First-principles data

Within optB88-vdW//rev-vdW-DF2, the reaction Ni(iPr-amd)2* → Ni(iPr-amd)* + iPr-amd* on Ni/Si-terminated NiSi(111) precovered with 2.6 H per nm² (1.54 nm² cell, iPr-amd: N,N'-diisopropylacetamidinate) (remark: the same calculation in rev-vdW-DF2 missed its lab check on clean surfaces' barriers; the layer rearranges into a higher form than its reference, and a lower one may exist) is found to have an ETS relative to the gas-phase reactant of -3.69 eV and a transition-state destabilisation relative to the clean surface, both energies referenced to the gas (positive = less stable) of -0.80 eV.
the aqueous cleavage of the Sn-O bond of Sn(CH3)(OH)2-OSn(OH)2CH3 (a cluster model of a tin-oxo resist) by two HF (alternative to the lowest reaction path found, bond from metal to entering group formed first, 3 extra explicit waters, c(etchant) = 1 mol/L, etchant fragments already together) was studied in ωB97M-V/C-PCM//B3LYP-D4 (remark: this method missed its lab check; rough, as a constrained structure stands in for a saddle; the metal has fewer neighbors than in many solids, so may react far more easily than its film; the metal may hold too few waters; ωB97M-V's barriers on metals are below measured ones; forms with a further bridge, which can be much lower, were left out), where its effective activation Gibbs energy at 25 °C (maximum rise above the lowest preceding minimum, reactants included) equals 59.1 kJ/mol.
Within ωB97M-V/SMD//B3LYP-D4, the aqueous cleavage of the Hf-O bond of HfF3-OSi(OH)3 (a cluster model of a silicate of Hf) by acid hydrolysis with H3O⁺ (3 further explicit waters, etchant at 1 mol/L, hydrolysis) (remark: this method missed its lab check; the metal has fewer neighbors than in many solids, so may react far more easily than its film; the metal may hold too few waters; ωB97M-V's barriers on metals are below measured ones; forms with a further bridge, which can be much lower, were left out) is found to have an effective activation Gibbs energy at 25 °C (maximum rise above the lowest preceding minimum, reactants included) of 28.2 kJ/mol and a base-10 logarithm of the per-bond Eyring rate in s⁻¹ at 25 °C and an etchant concentration of 1 mol L⁻¹ of 7.8.
the reaction Ti(CH3)Cl3(g) + 5 Al(CH3)2Cl(g) + 7/2 H2(g) → TiAl(s) + 4 Al(CH3)Cl2(g) + 7 CH4(g) was studied in ωB97M(2) with measured sublimation enthalpies and rev-vdW-DF2's formation energy of the solid (remark: the same calculation in ωB97M-V missed its lab check), where its ΔH_298K for the reaction equals -4.84 eV.
Within ωB97M-V//r2SCAN+rVV10, H2 adsorbed on amorphous SiO2 with 4.1 OH per nm², carrying the product of O-H* + MoCp2H2 → O-MoH(C5H5)2* + H2 (1.45 nm² cell) (remark: not checked against measurements; one patch of a glass that a learned potential made; the precursor's own reaction is doubtful; the slab has a lower form) is found to have a molecular adsorption energy (negative if bound) of -0.14 eV.
Within r2SCAN on r2SCAN+rVV10 geometries, a C atom (bonded to 2 H, C and Ga; one of 2 alike) of intact adsorbed GaEt3 on clean (0001)-oriented α-Al2O3 surface (θ = 0.73 nm⁻²) (remark: at best metastable, as a reacted form is lower) is found to have a Q_Bader of C (ground state) of -0.35 e, a Q_Bader of C (final state, incl. core-hole charge) of -1.17 e and a ΔN_Bader of the adsorbate (core-hole state minus ground state, overestimates charge transfer) of 0.13.
A Hf atom (in C11H13Hf; bonded to 11 C, and to 2 O of the surface) of reacted HfCp2Me2 (split into C11H13Hf (on O) and CH3 (on Mo)) on Mo(110), with half a layer of O in threefold hollows (2×1) (coverage 0.89 per nm²) was studied in r2SCAN ΔSCF on r2SCAN+rVV10 geometries (remark: its lab check passed, but had no case like this; its calibration, in a metal, may not carry over; other products may be lower; less sure for a transition metal in a compound), where its binding energy of the Hf 4f7/2 photoemission line (zero at the Fermi level, calibrated using one measured line) equals 16.13 eV.
the aqueous conversion of [Cu(C2H6O2)(H2O)5]²⁺ (octahedral, doublet, ligand bound by 1 alcohol OH, protonated at alcohol O and coordinated alcohol O) to [Cu(C2H6O2)(H2O)4]²⁺ (square pyramidal, doublet, ligand bound by 1 alcohol OH, protonated at alcohol O and coordinated alcohol O) (balanced by liquid water; ligand, in any protonation state: ethylene glycol) was studied in ωB97M-V/SMD//B3LYP-D4 with no outer waters (remark: not checked against measurements), where its standard-state Gibbs free energy change (25 °C) equals 12.9 kJ/mol.
CH3C(CH3)O on the Si/Ti-terminated C54 TiSi2(131) surface (a < b < c setting) was studied in detailed balance with unit sticking on r2SCAN+rVV10//rev-vdW-DF2 (remark: the same calculation in rev-vdW-DF2 missed its lab check on binding energies), where its log10(k_des/s⁻¹) at 200 °C equals -3.2, its log10(k_des/s⁻¹) at 300 °C equals 0.6 and its log10(k_des/s⁻¹) at 400 °C equals 3.2.
the gas-phase dissociation SnH(OMe) → SnH + OCH3 was studied in r2SCAN-D4//ωB97X-D3(BJ) (remark: not checked against measurements), where its BDE at 0 K equals 3.13 eV.
the gas-phase addition MoO2Cl2 + N2H4 → MoO(NH2NH)(OH)Cl2 was studied in transition-state theory with Eckart tunneling on PBE0-D3(BJ)//ωB97X-D3(BJ) (remark: not checked against measurements; may be far slower at low pressure), where its log₁₀ of the second-order rate constant (cm³ molecule⁻¹ s⁻¹) in the infinite-pressure limit at 100 °C equals -21.9, its log₁₀ of the second-order rate constant (cm³ molecule⁻¹ s⁻¹) in the infinite-pressure limit at 200 °C equals -20.6, its log₁₀ of the second-order rate constant (cm³ molecule⁻¹ s⁻¹) in the infinite-pressure limit at 300 °C equals -19.6 and its log₁₀ of the second-order rate constant (cm³ molecule⁻¹ s⁻¹) in the infinite-pressure limit at 400 °C equals -18.9.
Within rev-vdW-DF2 on r2SCAN+rVV10 geometries, single sodium adatom on suspended monolayer WSe2 (1H polytype) without defects (remark: not checked against measurements) is found to have an activation energy for penetration of the sheet from the site where it lands of 6.05 eV.
Within PBE0-D3(BJ)//ωB97X-D3(BJ), gaseous MgBr(OH) (name: bromo(hydroxo)magnesium) (remark: not checked against measurements) is found to have an IE_v of 10.21 eV, an adiabatic ionization energy of 10.18 eV, an EA_vert of 0.34 eV, an EA_ad of 0.84 eV and a vertical detachment energy of the anion of 1.68 eV.
Pca2_1 Hf0.5Zr0.5O2:(Y,Ti) with 6.25% Y and 3.12% Ti on the cation sublattice and 1.56% charge-compensating V_O on the O sublattice (relaxed lattice parameters and positions (zero stress), one Zr15Hf14Y2TiO63 SQS, no configurational averaging) was studied in r2SCAN+rVV10 (remark: not checked against measurements), where its lattice parameter a equals 5.247 Å, its b-axis length equals 5.062 Å and its lattice constant c equals 5.088 Å.
Within LAK on r2SCAN geometries, an O atom (neighbours Ga at 1.84 Å (which has 4 O), Ga at 1.87 Å (5 O), Zn at 2.08 Å (4 O), Zn at 2.17 Å (5 O); 2.47 Å from the defect) at an O vacancy (charge +2; the missing O was bonded to 3 Ga; nearest metals Ga at 2.4 Å, Ga at 2.5 Å, Ga at 2.6 Å, Ga at 2.8 Å and Zn at 3.0 Å) in amorphous Ga-Zn oxide (Ga:Zn = 2:1) (remark: such values missed their lab check; a learned potential made the glass; includes a lasting rearrangement of the glass) is found to have a nuclear quadrupole coupling constant C_Q of ¹⁷O of 3.06 MHz and an EFG tensor asymmetry of 0.24.
Within ωB97M-V without VV10//ωB97X-D3(BJ), gaseous BiPh3 (name: triphenylbismuth) is found to have a net dipole moment of 0.19 D.
an isolated pair of neutral Ga and Cs atoms (lowest electronic state found, relative to the separate atoms) was studied in scalar-relativistic r2SCAN (remark: not checked against measurements), where its interaction potential at an internuclear distance of 2.2 Å equals 1.967 eV, its interaction potential at an internuclear distance of 2.4 Å equals 0.577 eV, its interaction potential at an internuclear distance of 2.6 Å equals -0.146 eV and its interaction potential at an internuclear distance of 2.8 Å equals -0.495 eV.
Within ωB97M-V//ωB97X-D3(BJ), the gas-phase dissociation ZnEt2(NMe3)⁺ → ZnEt2⁺ + NMe3 (remark: not checked against measurements) is found to have a dissociation energy (T = 0 K) of 1.62 eV.
Within PBE0-D3(BJ)//ωB97X-D3(BJ), gaseous IrCp(CO)(NMe3) (name: carbonyl(cyclopentadienyl)(trimethylamine)iridium) (remark: not checked against measurements) is found to have an IE_v of 6.04 eV, an adiabatic ionization energy of 5.86 eV, an AEA (anion consists of loosely bound fragments) of 0.21 eV and an anion vertical detachment energy (anion consists of loosely bound fragments) of 1.83 eV.
Within PBEsol on r2SCAN+rVV10 geometries, a vacancy of O at the 180° domain wall on (100) in polar orthorhombic (Pca21) ZrO2 (with the tetragonal pattern kept and the polar layers in register, charge +2, defect at (0.25, 0.75, 0.25) of the non-polar parent's cell, 3-fold O site, one defect per 51 Å² of wall, wall moving with oxygen staying in its cation tetrahedron) (remark: not checked against measurements; depends on the cell's width) is found to have an activation energy for motion of an equal area of pristine domain wall of 0.198 eV.
Within r2SCAN+rVV10, the band of the bend of SiH bonded to three Si (6 modes per cell) at the reacting site after the step Si-H* + MoO2Cl2 → Si-MoO2Cl* + HCl on Si(111), with one H on each top Si atom (1.2 nm² cell) (remark: the product may have lower forms) is found to have a harmonic vibrational frequency (intensity-weighted average) of 627 1/cm and a harmonic band position after H → D exchange of 467 1/cm.
a bilayer of MoSSe (S-Mo-Se from the bottom) on MoSSe (Se-Mo-S from the bottom) in AbA BcB stacking (sites lettered from the bottom, anions in capitals, in an applied vertical field D/ε0, positive upward, atoms held fixed, steps are vacuum above minus below, without the applied field's own drop) was studied in rev-vdW-DF2 (remark: not checked against measurements), where its electrostatic potential difference at 2 V/nm (above minus below, excluding the applied field's own drop) equals 2110.5 mV.
Within HSE06 on r2SCAN geometries, a Ga atom (neighbours O at 1.83, 1.84 and 1.84 Å; nearest metal Ga at 2.92 Å; 1.72 Å from the defect) with the most spin in its sphere at an O vacancy (charge +1; the missing O was bonded to 1 In and 2 Ga; nearest metals Ga at 1.7 Å, Ga at 2.2 Å, In at 2.2 Å, In at 3.2 Å and Ga at 3.2 Å) in amorphous In-Ga oxide (In:Ga = 3:1) (remark: not checked against measurements; a learned potential made the glass; this method's Ga and In couplings were 30 to 70% too small in two measured radicals; the isotropic part lacks core polarization; this form is never the stable one in HSE06) is found to have an isotropic component of the ⁶⁹Ga hyperfine coupling tensor of 1652 MHz, a principal value of A(⁶⁹Ga) with the smallest magnitude of 1579 MHz, a ⁶⁹Ga HFC tensor principal value of intermediate magnitude of 1581 MHz and a largest-magnitude principal component of the gallium-69 hyperfine interaction of 1795 MHz.
the 180° domain wall on (110) in polar orthorhombic (Pca21) HfO2 (with the tetragonal pattern kept and the polar layers in register) was studied in HSE06 on r2SCAN+rVV10 geometries (remark: not checked against measurements), where its theoretical band-gap energy (of a single domain, on the supercell's k-mesh) equals 6.13 eV, its theoretical band-gap energy (with the walls, on the supercell's k-mesh) equals 6.08 eV, its VBM energy measured from the VBM of a single domain equals 0.07 eV and its conduction band edge relative to a single domain's equals 0.02 eV.
A free-standing 0.27 nm thick (110) film of Ir [Fm-3m] (2 atomic layers) was studied in r²SCAN (remark: not checked against measurements), where its per-atom excess energy E_exc vs. bulk (0 K) equals 1.375 eV/atom and its effective surface energy γ_eff at 0 K (excess energy per nominal area) equals 2.10 J/m^2.
Within r2SCAN+rVV10 on rescaled r2SCAN geometries, diffusion of interstitial H in hexagonal tungsten carbide (WC) [#187] (remark: not checked against measurements) is found to have a classical migration barrier in the [001] direction (no zero-point correction) of 0.71 eV and a ZPE-corrected migration barrier in the [001] direction (ZPE from r2SCAN) of 0.59 eV.
Within optB88-vdW//rev-vdW-DF2, the reaction CH2CH2OH* + O* → CHCH2OH* + OH* on Ru(0001) (remark: the same calculation in rev-vdW-DF2 missed its lab check) is found to have a ΔE‡ from the separately adsorbed reactants of 1.47 eV.
Within harmonic transition-state theory on RPBE//rev-vdW-DF2, the decomposition of surface-bound NiI2 to surface-bound NiI and iodine adatom on Ni(111) (remark: the saddle has no imaginary mode on a rigid slab) is found to have a log₁₀ of the forward rate constant kf (s⁻¹) at 200 °C of 9.2, a log₁₀ of the forward rate constant kf (s⁻¹) at 300 °C of 9.8, a log₁₀ of the forward rate constant kf (s⁻¹) at 400 °C of 10.2 and a log10(k_rev/s⁻¹) at 300 °C, per site at unit coverages of 11.3.
Within LAK on r2SCAN geometries, a Zn atom (bonded to 4 O at 1.88 to 1.97 Å) in amorphous phase of In-Ga-Zn-O with 2:1:2 cation stoichiometry (quenched structure 2, no defects) (remark: such values missed their lab check; a learned potential made the glass) is found to have a ⁶⁷Zn C_Q of -16.0 MHz.
HfCp(NMe2)3 adsorbed on bare α-MoO3(010) (coverage 0.77 per nm², intact) was studied in r2SCAN+rVV10 (remark: the gap nearly closes, so it's sensitive to the cell and method), where its d_min(Hf_ads-O_surf) equals 2.29 Å, its largest adsorption-induced change in Hf-N bond length equals 0.124 Å and its largest adsorption-induced change in Hf-C bond length equals -0.046 Å.
Within scalar-relativistic r2SCAN, a single gas-phase pair of neutral Pt and Au atoms (lowest-energy state found, with respect to the isolated atoms) (remark: not checked against measurements) is found to have an interaction potential at an internuclear distance of 1 Å of 344.3 eV and an interaction potential at an internuclear distance of 1.1 Å of 216.9 eV.
The reaction Ta(NtBu)(NMe2)3 → TaC10H27N4* (in which the surface's N-Si bond parts; Ta(NtBu)(NMe2)3 = (tert-butylimido)tris(dimethylamido)tantalum) on amorphous Si3N4 with 4.3 NH2 and 4.3 NH per 100 Å² of surface (1.16 nm² of surface per supercell) was studied in ωB97M-V//r2SCAN+rVV10 (remark: r2SCAN+rVV10 missed its lab check on barriers; crowded by its periodic images; its edge-sharing tetrahedra may be unusually reactive; one patch of a glass that a learned potential made; the slab has a lower form), where its activation energy from the adsorbed state equals 1.22 eV.